Calculated properties

With r2SCAN, we obtain for an O atom (bonded to 1 In and 2 Ga at 1.81 to 2.12 Å) in amorphous InGaO_x (In/Ga = 1/5) (defect-free, quenched sample 8) (remark: such values missed their lab check; a learned potential made the glass) a quadrupole coupling C_Q of ¹⁷O of 5.43 MHz and a field-gradient asymmetry η of 0.60.
With LAK on r²SCAN geometries, we obtain for an O atom (bonded to 3 Ga; 3.73 Å from the defect) at an O vacancy holding two H (charge +2; as one H on metal and a hydroxyl; the missing O was bonded to 3 Ga; nearest metals Ga at 1.6 Å, Ga at 2.6 Å, Ga at 3.0 Å, Ga at 3.3 Å and Ga at 3.3 Å) in amorphous GaZnO_x (Ga/Zn = 5/1) (remark: such values missed their lab check; a learned potential made the glass) a quadrupole coupling C_Q of ¹⁷O of 6.56 MHz.
Calculations on an O atom (bonded to 1 Ga and 3 Zn; 2.77 Å from the defect) at an O vacancy holding two H (charge 0; as two H on metals; the missing O was bonded to 1 Ga and 3 Zn; nearest metals Zn at 1.6 Å, Ga at 2.0 Å, Zn at 2.2 Å, Zn at 2.3 Å and Ga at 3.3 Å) in amorphous Ga-Zn oxide (Ga:Zn = 1:5) with LAK on r²SCAN geometries (remark: such values missed their lab check; a learned potential made the glass) yield a quadrupole coupling C_Q of ¹⁷O of 2.85 MHz.
Calculations on an O atom (bonded to 2 In and 2 Ga; 3.66 Å from the defect) at interstitial H (charge -1; as a hydroxyl; nearest metals Zn at 2.4 Å, Ga at 2.5 Å, Ga at 2.5 Å, Ga at 2.6 Å and Zn at 3.3 Å) in a-InGaZnO (In:Ga:Zn = 2:1:3) with HSE06 on r²SCAN geometries (remark: such values missed their lab check; a learned potential made the glass; metals trap two of the electrons, and in HSE06 such forms are almost never as stable as charge +1; includes a lasting rearrangement of the glass) yield a quadrupole coupling C_Q of ¹⁷O of 4.12 MHz.